{"formula": "amorphous In-Ga-O with In:Ga = 1:2", "case": "O atom (bonded to 3 Ga; 2.91 Å from the defect) at an O vacancy with two H 3.5 and 4.1 Å away (charge 0; as two H on metals; the missing O was bonded to 1 In and 2 Ga; the metals nearest to the vacant site are Ga at 2.0 Å, In at 2.0 Å, Ga at 2.3 Å, In at 3.0 Å and In at 3.5 Å)", "xc": "r2SCAN meta-GGA", "remark": "not checked against measurements; a learned potential made the glass; with the core hole its sign may differ", "ΔEB(O 1s, initial state) with respect to the pristine-film O average [eV]": 0.20, "O 1s binding energy shift in the initial-state approximation, relative to the same atom without the defect [eV]": -0.02}
{"formula": "amorphous Si3N4 surface with F and NH densities of 4.3 and 4.3 nm⁻², respectively", "case": "surface N atom (bonded to H and 2 Si, and to W of the adsorbate; 0.7 Å below the adsorbate-free surface's top heavy atom) beside intact adsorbed WF6, coverage 0.86 per nm²", "xc": "PBEsol ΔSCF on r2SCAN+rVV10 geometries", "remark": "its lab check passed, but had no case like this; one small patch, and a learned potential made the glass; the surface is metastable, as it has a lower form; at best metastable, as a reacted form is lower", "N 1s binding energy (referenced to the vacuum level of the adsorbate-free surface, calibrated to one measured line) [eV]": 403.75, "N 1s BE shift from the substrate signal [eV]": 0.82}
{"formula": "wurtzite ZnO", "sg": "P63mc", "case": "V on Zn's site, charge +1, 2 unpaired electrons, no free-carrier scattering, 1e20 defects/cm³, averaged over directions", "xc": "r2SCAN + T-matrix and Boltzmann transport", "remark": "this method missed its lab check on dopants that give free carriers; the defect's scattering is probably a little low; leaves out scattering by the defect's spin or reorientation", "κ_lat at 300 K with boundary scattering (L = 20 nm) [W/(m K)]": 10.4, "κ_lat at 300 K with boundary scattering (L = 100 nm) [W/(m K)]": 20.4, "κ_lat at 300 K with boundary scattering (L = 1000 nm) [W/(m K)]": 33.1}
{"formula": "adsorbate-free Si(001)-(2×1) strained biaxially by −3.0% in the surface plane", "case": "reaction Ga (second layer) + Si (top layer) → Ga (top layer) + Si (second layer) (direct exchange between the top two layers; the two bonded atoms swap places directly, with no adatom or vacancy to help), 2.22 nm² cell", "xc": "RPBE//r2SCAN+rVV10", "remark": "not checked against measurements; the reference surface relaxed to a lower form", "reaction energy (negative = exothermic) [eV]": -0.72, "best-site reaction energy to the product, among the sites sampled [eV]": -0.57}
{"formula": "clean (-111) surface of monoclinic HfO2", "case": "one impact of a neutral 25 eV N atom, incident along the normal, on a line that passes 0.80 Å from O 1.2 Å below the top and 1.59 Å from Hf 1.2 Å below the top, slab at 0 K, depths below the host's highest atom, negative above it", "xc": "r2SCAN molecular dynamics", "remark": "one trajectory, not a mean", "projectile–nearest-atom separation at 18.6 fs [Å]": 1.03, "projectile–nearest-atom separation at 23.1 fs [Å]": 1.39, "projectile–nearest-atom separation at 64.1 fs [Å]": 2.08, "projectile–nearest-atom separation at 130.4 fs [Å]": 1.65, "projectile–nearest-atom separation at 230.6 fs [Å]": 1.57, "projectile–nearest-atom separation at 373.3 fs [Å]": 1.22}
{"formula": "c-boron nitride", "case": "Si on the B site complexed with the N vacancy (Si_B–V_N), charge -1, spin 1/2, about C1 symmetry, nucleus: B with 4 N at 1.55 to 1.57 Å, 2.48 Å from the atom with the most spin", "xc": "HSE06 hybrid DFT", "remark": "in a test radical the isotropic part was over 25% off the all-electron value", "A(¹¹B) principal value (smallest in magnitude) [MHz]": 11.1, "intermediate-magnitude principal value of A(¹¹B) [MHz]": 11.5, "largest-magnitude principal value of the ¹¹B hyperfine tensor [MHz]": 17.0, "core-polarization contribution to the ¹¹B isotropic hyperfine coupling constant [MHz]": -1.48}
{"formula": "4H-carborundum", "sg": "P63mc, #186", "case": "Mg on the Si site complexed with the F interstitial (Mg_Si–F_i), 4H polytype, charge +1, spin 1, on the quasi-cubic site of Si, about Cs symmetry, nucleus: Mg with 1 F at 1.78 Å, 4 C at 2.03 to 2.23 Å and 3 Si at 2.55 to 2.58 Å, part of the defect, 2.12 Å from the atom with the most spin", "xc": "r2SCAN on HSE06 geometries", "remark": "the isotropic part lacks core polarization", "isotropic HFCC of magnesium-25 [MHz]": 2.99, "²⁵Mg axial hyperfine parameter b (A∥ = a + 2b) [MHz]": 1.66}
{"formula": "formation of EtCp_ads and H_ads from EtCpH_ads on the Ir(100) slab", "case": "EtCpH: 1-ethylcyclopentadiene", "xc": "harmonic transition-state theory on r2SCAN+rVV10//rev-vdW-DF2", "remark": "the same calculation in rev-vdW-DF2 missed its lab check on barriers", "log10(k1/s⁻¹), forward step, T = 200 °C": 11.6, "log10(k1/s⁻¹), forward step, T = 300 °C": 12.0, "log10(k1/s⁻¹), forward step, T = 400 °C": 12.2, "log10 of the reverse rate constant in s⁻¹ at 300 °C, per site at unit coverages": 2.9, "log10 of the reaction probability per gas-surface collision at 300 °C": 0.0}